DFT results

Q: What does rev-vdW-DF2 give for SiH$_3$ on Cl-precovered Rh(111) (4.0 Cl/nm²) (1.01 nm² cell) (remark: an adsorbed state may be short-lived)?
A: The minimum bond length from adsorbed-species silicon to surface rhodium is 2.29 Å, the minimum bond length from adsorbed-species hydrogen to surface rhodium is 1.63 Å and the length of the longest Si-H bond within the adsorbed species is 1.90 Å.